Computed values

Task: estimate the r2SCAN+rVV10 result for Zn-substituted polar orthorhombic Hf<sub>0.5</sub>Zr<sub>0.5</sub>O<sub>2</sub> with Zn on 6.25% of cation sites and 3.12% of the O sites vacant to compensate it (cell and ions relaxed to zero stress, single Hf<sub>15</sub>Zr<sub>15</sub>Zn<sub>2</sub>O<sub>62</sub> SQS cell).
Answer: average Bader charge of Zn 1.37 e, average Bader charge of Hf 2.72 e, average Bader charge of Zr 2.69 e and average Bader charge of O -1.35 e

Q: What does r2SCAN+rVV10 give for ZrO<sub>2</sub> in the tetragonal P42/nmc structure with Zn replacing 6.25% of the cations, charge-balanced by vacancies on 3.12% of the O sites (cell and ions relaxed to zero stress, single Zr<sub>30</sub>Zn<sub>2</sub>O<sub>62</sub> SQS cell)?
A: The average Bader charge of Zn is 1.38 e, the average Bader charge of Zr is 2.69 e and the average Bader charge of O is -1.35 e.

Q: What does r2SCAN+rVV10 give for wurtzite ZnO co-doped with Na (4.17% of cation sites) and Y (4.17% of cation sites) (cell and ions relaxed to zero stress, single Zn<sub>44</sub>Na<sub>2</sub>Y<sub>2</sub>O<sub>48</sub> SQS cell)?
A: The average Bader charge of Zn is 1.28 e, the average Bader charge of Na is 0.86 e, the average Bader charge of Y is 2.16 e and the average Bader charge of O is -1.30 e.

Task: estimate the r2SCAN+rVV10 result for wurtzite Zn<sub>0.67</sub>Mg<sub>0.33</sub>O with tin substituted on 2.08% of cation sites and a compensating cation-vacancy concentration of 2.08% of cation sites (cell and ions relaxed to zero stress, single Zn<sub>30</sub>Mg<sub>16</sub>SnO<sub>48</sub> SQS cell).
Answer: average Bader charge of Zn 1.28 e, average Bader charge of Mg 1.74 e, average Bader charge of Sn 2.43 e and average Bader charge of O -1.43 e

Q: What does r2SCAN+rVV10 give for Zn-doped monoclinic ZrO<sub>2</sub> (P21/c) with Zn on 3.12% of cation sites and charge-compensating vacancies on 1.56% of O sites (on a (001) polar-phase template at -2% epitaxial strain, in its own energetically favored orientation, one Zr<sub>31</sub>ZnO<sub>63</sub> quasirandom configuration)?
A: The average Bader charge of Zn is 1.37 e, the average Bader charge of Zr is 2.67 e and the average Bader charge of O is -1.34 e.

Task: estimate the r2SCAN+rVV10 result for Zn-doped Pbcn HfO<sub>2</sub> (9.38 cat.% Zn) with compensating O vacancies on 4.69% of O sites (cell and ions relaxed to zero stress, single Hf<sub>29</sub>Zn<sub>3</sub>O<sub>61</sub> SQS cell).
Answer: average Bader charge of Zn 1.37 e, average Bader charge of Hf 2.72 e and average Bader charge of O -1.36 e

Task: estimate the r2SCAN+rVV10 result for wurtzite ZnO with Be on 8.33% of the cation sites ((0001) film at -1% biaxial strain, one quasi-random Zn44Be4O48 cell).
Answer: average Bader charge of Zn 1.29 e, average Bader charge of Be 1.76 e and average Bader charge of O -1.33 e

Task: estimate the r2SCAN+rVV10 result for Be-substituted wurtzite ZnO (33.3% cation-site substitution) (cell and ions relaxed to zero stress, single Zn<sub>32</sub>Be<sub>16</sub>O<sub>48</sub> SQS cell).
Answer: average Bader charge of Zn 1.29 e, average Bader charge of Be 1.76 e and average Bader charge of O -1.44 e

Q: What does r2SCAN+rVV10 give for rock salt-type ZnO:Na,Ga (25% Na, 25% Ga, relative to all cations) (cell and ions relaxed to zero stress, single Zn<sub>24</sub>Na<sub>12</sub>Ga<sub>12</sub>O<sub>48</sub> SQS cell)?
A: The average Bader charge of Zn is 1.32 e, the average Bader charge of Ga is 1.95 e, the average Bader charge of Na is 0.85 e and the average Bader charge of O is -1.36 e.

Task: estimate the r2SCAN+rVV10 result for wurtzite ZnO with Na on 16.7% of the cation sites and Al on 16.7% of the cation sites (stress-free, one quasi-random Zn32Na8Al8O48 cell).
Answer: average Bader charge of Zn 1.28 e, average Bader charge of Na 0.86 e, average Bader charge of Al 2.56 e and average Bader charge of O -1.42 e

Task: estimate the r2SCAN+rVV10 result for wurtzite ZnO with Mg on 33.3% of the cation sites ((0001) film at -2% biaxial strain, one quasi-random Zn32Mg16O48 cell).
Answer: average Bader charge of Zn 1.28 e, average Bader charge of Mg 1.73 e and average Bader charge of O -1.43 e

Task: estimate the r2SCAN+rVV10 result for Mg-substituted wurtzite ZnO (25% cation-site substitution) (cell and ions relaxed to zero stress, single Zn<sub>36</sub>Mg<sub>12</sub>O<sub>48</sub> SQS cell).
Answer: average Bader charge of Zn 1.28 e, average Bader charge of Mg 1.74 e and average Bader charge of O -1.39 e